{"formula": "the reaction AlH2(N(CH3)3)* → AlH2* + N(CH3)3* on Cu(111)", "xc": "optB88-vdW//rev-vdW-DF2", "remark": "this method puts whole depositions too far uphill", "reaction energy with each species adsorbed separately [eV]": 0.43}
{"formula": "the gas-phase dissociation CFCl2I⁻ → CFClI⁻ + Cl", "xc": "ωB97M-V//ωB97X-D3(BJ)", "remark": "not checked against measurements", "energy of dissociation at 0 K [eV]": 2.46}
{"formula": "Pt at the Σ9 (114)[1-10] symmetric tilt grain boundary in bcc Mo", "case": "substituting on the most compressed Mo site, one solute atom per 0.84 nm²", "xc": "DFT-r2SCAN", "remark": "this method missed its lab check", "solute binding energy relative to a substitutional site in bulk Mo, negative if bound [eV]": -1.40}
{"formula": "amorphous InGaZnO4 (cooled at 3 K/ps)", "case": "In atom (bonded to 4 O; to 5 O without the defect; 2.56 Å from the defect) at an O vacancy (charge 0; the missing O was bonded to 1 In, 1 Ga and 2 Zn; nearest metals Ga at 1.7 Å, Zn at 1.7 Å, In at 2.6 Å, Zn at 2.8 Å and Ga at 3.7 Å)", "xc": "DFT-r2SCAN", "remark": "not checked against measurements; a learned potential made the glass; with the core hole its sign may differ", "ΔE_B(In 1s, initial state) with respect to the pristine-film In average [eV]": -0.13, "initial-state ΔBE(In 1s) vs. the same atom without the defect [eV]": -0.27}
{"formula": "free-standing (101) slab of tetragonal (P42/nmc) HfO2 with 5 cation layers", "case": "hkl for a 3.6 × 3.6 × 5.2 Å cell, 4 O_ads (peroxo) per 45 Å² cell per side", "xc": "r2SCAN+rVV10", "remark": "not checked against measurements", "E_rel of the parent crystal (reference: bulk monoclinic P21/c) [meV per cation]": 127.8}
{"formula": "wurtzite ZnO", "sg": "P63mc", "case": "P on O's site, in its lowest form at each charge", "xc": "DFT-HSE06", "remark": "not checked against measurements", "Ω_rel at q = 0 [Å³]": 13.8, "formation energy sensitivity to equibiaxial tensile strain in the (001) plane for the defect with charge 0, ∂E_form/∂ε [meV/%]": -137, "minimum ∂E_form/∂ε over orientations, uniaxial tension along [100] with lateral relaxation, charge state 0 [meV/%]": -54, "rate of change of the formation energy with uniaxial-stress tensile strain along [100], q = 0, highest value over orientations [meV/%]": -31}
{"formula": "bixbyite indium oxide", "sg": "Ia-3", "case": "O(i) center, charge-state-specific ground-state geometry", "xc": "DFT-HSE06", "remark": "not checked against measurements", "charge-state transition level (+/2+) referenced to the VBM [eV]": 0.66, "pressure coefficient of the (+2/+1) transition level relative to the valence band maximum [meV/GPa]": -11, "pressure coefficient of the (+2/+1) transition level relative to the conduction band, as depth below the CBM [meV/GPa]": 48}
{"formula": "methylated amorphous SiO2 with 2.8 × 10¹⁴ Si-CH3/cm² and 1.4 × 10¹⁴ OH/cm² (SiOCH model)", "case": "reaction C4H12NSi* + H2 → C4H13NSi + H* at a full inhibitor layer of bis(dimethylamino)dimethylsilane (bound by SiMe2(NMe2)2 + H* → SiC4H12N* + C2H7N; 0.7 per nm²), surface cell area 1.45 nm², p = 10 Pa", "xc": "transition-state theory on ωB97M-V//r2SCAN+rVV10", "remark": "r2SCAN+rVV10 missed its lab check on layers' densities and losses; one patch of a glass that a learned potential made; the slab may have a lower form", "log10 of the site-normalised net rate (s⁻¹) at 150 °C, parallel reactions not considered": -29.9, "log10 of the site-normalised net rate (s⁻¹) at 250 °C, parallel reactions not considered": -23.8, "log10 of the site-normalised net rate (s⁻¹) at 350 °C, parallel reactions not considered": -19.6, "log10 of the site-normalised net rate (s⁻¹) at 450 °C, parallel reactions not considered": -16.6}
{"formula": "second transition state in the aqueous cleavage of the Ge-Ge bond of Ge(GeH3)(OH)2-GeH3 (a cluster model of germanium) by two HF", "case": "3 further explicit waters, etchant at 1 mol/L, its parts already together, associative path; at this point: Ge-Ge breaks and 3 H transfers", "xc": "B3LYP-D4/C-PCM", "Ge–Ge_LG distance (LG: leaving group) [Å]": 3.178, "imaginary frequency (absolute value) [cm^-1]": 84}
{"formula": "aluminum", "sg": "Fm-3m", "xc": "DFT-r2SCAN", "remark": "not checked against measurements", "area-normalised bulk conductance in the ballistic limit ([110] direction, 300 K) [×10¹⁵ S/m²]": 1.37}
{"formula": "amorphous In-Ga oxide (In:Ga = 1:5)", "case": "O atom (bonded to 1 In and 2 Ga; 3.17 Å from the defect) at interstitial H (charge +1; as a hydroxyl; nearest metals Ga at 2.5 Å, Ga at 2.5 Å, Ga at 2.7 Å, Ga at 2.8 Å and Ga at 3.1 Å)", "xc": "LAK on r2SCAN geometries", "remark": "such values missed their lab check; a learned potential made the glass", "¹⁷O C_Q [MHz]": 5.16}
{"formula": "HfCl4 on free-standing monolayer MoS2 with 1/16 of the top-layer S atoms removed", "case": "undissociated, 0.72 molecules/nm²", "xc": "r2SCAN+rVV10", "distortion energy of the surface on adsorption [eV]": 0.00, "adsorbate preparation energy [eV]": 0.02, "adsorbate-surface interaction energy relative to the deformed fragments [eV]": -0.54, "non-local dispersion part of the adsorption energy [eV]": -0.38, "change in zero-point energy upon adsorption [eV]": 0.01, "harmonic wavenumber of the highest-frequency adsorbate mode [cm^-1]": 395}
{"formula": "amorphous 2:2:1 indium-gallium-zinc oxide", "case": "O atom (neighbours Ga at 1.91 Å (which has 5 O), Zn at 2.08 Å (4 O), In at 2.16 Å (6 O), In at 2.17 Å (6 O)), defect-free, melt-quenched sample 7", "xc": "LAK ΔSCF on r2SCAN geometries", "remark": "not checked against measurements; a learned potential made the glass", "O 1s BE shift vs. mean O BE of the defect-free film [eV]": -0.09}
{"formula": "amorphous 3:1:1 indium-gallium-zinc oxide", "case": "In atom (with a share of the trapped electrons; neighbours O at 2.15, 2.21, 2.27 and 2.28 Å; nearest metal In at 2.80 Å; 1.74 Å from the defect) at an O vacancy (charge 0; the missing O was bonded to 3 In; nearest metals In at 1.7 Å, In at 2.0 Å, In at 2.6 Å, Zn at 3.3 Å and In at 3.6 Å)", "xc": "HSE06 ΔSCF on r2SCAN geometries", "remark": "not checked against measurements; a learned potential made the glass", "In 3d BE shift vs. mean In BE of the defect-free film [eV]": -0.27}
{"formula": "6.25 cat.% La + 3.12 cat.% Ge co-doped tetragonal Hf0.5Zr0.5O2 (P42/nmc) with compensating O vacancies on 1.56% of O sites", "case": "fully relaxed, single Zr15Hf14La2GeO63 SQS", "xc": "DFT-PBEsol", "remark": "not checked against measurements", "calculated band-gap energy (counting any defect levels) [eV]": 4.13}
{"formula": "W (110), bare", "case": "(1-ethyl-1,4-cyclohexadiene)(ethylbenzene)ruthenium adsorbed, 1.13 nm² periodic slab model", "xc": "rev-vdW-DF2//r2SCAN+rVV10", "remark": "this method missed its lab check on desorption; crowded by its periodic images; the adsorbed molecule has a nearly broken bond", "E_ads of the molecule (negative = bound) [eV]": -4.84}
{"formula": "Ge(100)-(2×1):H with one H per dimer atom", "case": "etch step (*Ge)2(*GeH)GeH + H2(g) → (*Ge)(*GeH)GeH2 + *GeH (H2 breaking the Ge-Ge back bond), lateral cell size: 1.28 nm²", "xc": "r2SCAN+rVV10", "change in surface-normal dipole per cell at the TS vs. the pre-reaction surface (outward positive) [e Å]": -0.18, "change in outward dipole moment per cell from the initial surface to the adsorbed products [e Å]": -0.02}
{"formula": "ruthenium", "sg": "P63/mmc", "case": "cleavage along a (0001) plane decorated with C interstitials, C areal density 3.95 nm⁻², i.e. 1 per 4 in-plane primitive cells, uncharged cell, interlayer spacing 2.13 Å at the cut", "xc": "r2SCAN+rVV10 on r2SCAN geometries", "remark": "not checked against measurements", "change in the work of rigid separation from the pure host value, per carbon atom [eV]": -0.76, "σ_max of the rigid traction–separation curve (estimated at the r²SCAN peak position) [GPa]": 42.8, "relative shift of the maximum traction from the pure-crystal value, estimated at the opening of maximum traction in r2SCAN [%]": 1.8}
{"formula": "gas-phase reaction SeMe(vinyl) → SeMe + vinyl", "xc": "a collision-limit estimate on PBE0-D3(BJ)", "remark": "not checked against measurements", "log10 k_∞ (s⁻¹), upper bound, 200 °C": -15.0, "log10 k_∞ (s⁻¹), upper bound, 300 °C": -9.1, "log10 k_∞ (s⁻¹), upper bound, 400 °C": -5.0}
{"formula": "gaseous FeCl3", "case": "name: iron trichloride", "xc": "ωB97X-D3(BJ)", "zero-point energy E_ZP [eV]": 0.103}
{"formula": "amorphous 4:1:1 indium-gallium-zinc oxide", "case": "O atom (bonded to 3 In; 2.58 Å from the defect) at interstitial H (charge -1; as H on metal; nearest metals In at 1.8 Å, In at 2.0 Å, In at 2.4 Å, In at 3.2 Å and In at 3.6 Å)", "xc": "HSE06 on r2SCAN geometries", "remark": "such values missed their lab check; a learned potential made the glass; the structure isn't a minimum in HSE06; usually not the lowest form at this charge; includes a lasting rearrangement of the glass; the sign means little, as η is near 1", "¹⁷O C_Q [MHz]": 4.82}
{"formula": "glassy Ga2O3", "case": "O atom (bonded to 3 Ga; 3.58 Å from the defect) at an O vacancy (charge +2; the missing O was bonded to 3 Ga; nearest metals Ga at 1.7 Å, Ga at 2.0 Å, Ga at 2.0 Å, Ga at 3.0 Å and Ga at 3.5 Å)", "xc": "DFT-r2SCAN", "remark": "not checked against measurements; a learned potential made the glass; includes a lasting rearrangement of the glass; without the cell's charged background, about 0.2 eV higher per unit of positive charge; with the core hole its sign may differ", "ΔE_B(O 1s, initial state) with respect to the pristine-film O average [eV]": 0.67, "initial-state ΔBE(O 1s) vs. the same atom without the defect [eV]": 0.72}
{"formula": "wz-ZnO with a cation-site Mg concentration of 25%", "case": "no applied stress, one quasirandom Zn36Mg12O48 supercell, lowest-energy route found for polarity inversion of 48 f.u., path unconstrained", "xc": "DFT (LDA)", "remark": "not checked against measurements", "energy barrier for polarization reversal [meV per formula unit]": 62.5}
{"formula": "second transition state in the aqueous cleavage of the B-O bond of B(OH)2-OPO(OH)2 (a cluster model of borophosphosilicate glass) by HF", "case": "3 further explicit waters, etchant at 1 mol/L, associative path; at this point: B-O breaks", "xc": "ωB97M-V/SMD//B3LYP-D4", "B-O WBO (bond to leaving group)": 0.23, "IAO partial charge of the central B [e]": 1.02, "IAO charge q(O) of the leaving atom [e]": -0.99}